Computed values

crystal  symmetry  method  remark  magnetization M [μB/atom]
AlGaYb  P6_3/mmc  DFT-r2SCAN  -  0.0
rubidium fluoroberyllate  Pnma  PBE0  -  0.0
CdPd2Sr  R-3m  DFT-r2SCAN  -  0.0
cotunnite-type calcium dichloride  -  vdW-DF-cx  -  0.0
BeCuEuSi2  I-4m2  DFT-PBE  -  1.3
Fe2Mn2CrB5  Cmcm  DFT-PBE  -  0.7
fergusonite lutetium orthoniobate  -  DFT-PBE  -  0.0
Ta2As  Pnma  DFT-r2SCAN  -  0.0
Cl2·H2O  I-4  r2SCAN+D4  -  0.0
Ni3Sc2Si5  Ibam  DFT-r2SCAN  -  0.0
AlSi2O5F  P1  DFT-r2SCAN  -  0.0
FeCo2Ir2  R-3m  DFT-r2SCAN  -  0.2
Cd3Sm  P6_3/mmc  DFT-PBEsol  4f moments left out  0.0
Mn3BaS4  P2  DFT-r2SCAN  -  0.6
MoS2  P63/mmc  DFT-PBE  -  0.0
PdLi3Ge  P6_3mc  r2SCAN+rVV10  -  0.0
Tc3La2O9  P-3m1  DFT-r2SCAN  -  0.0
gallium(III) phosphate  C2  DFT-PBE  -  0.0
CdLiKS2  R3m  r2SCAN+rVV10  -  0.0
VMgO3  R-3  r2SCAN+rVV10  -  0.0
V15Na8O27  Cm  r2SCAN+U  the magnetic order is undecided  0.1
FeCH3PO3·H2O  Pc  r2SCAN+rVV10  -  0.0
ScLa2BC3  P4/mmm  DFT-r2SCAN  -  0.0
BPO3F2  Cc  DFT-PBE  -  0.0
VTiN2  P6_3/mmc  DFT-r2SCAN  -  0.0
CsNiInF6  Imma  r2SCAN+U  -  0.0
CrK2S2  Immm  DFT-PBE  -  0.0
VMn2F6  P4_2/mnm  DFT-r2SCAN  -  0.0
Sc3Co2F15  Amm2  r2SCAN+U  -  0.0
SbBr4Cl  P-1  r2SCAN+D4  -  0.0
RhCo2LiO6  R3  DFT-r2SCAN  -  0.2
Zr4EuS5  P-6m2  DFT-r2SCAN  the magnetic order is undecided  0.7